methylated amorphous SiO<sub>2</sub> with 2.8 Si-CH<sub>3</sub>/nm² and 1.4 OH/nm² (model of SiOCH), reaction O-H* + SiH3(NSi2H6) → O-SiH3* + disilazane, surface cell area 1.45 nm² by ωB97M-V//r²SCAN+rVV10 with a CCSD(T) cluster correction (remark: r2SCAN+rVV10 missed its lab check on barriers; one patch of a glass that a learned potential made; the slab may have a lower form) -> transition-state energy relative to the separated reactants 0.51 eV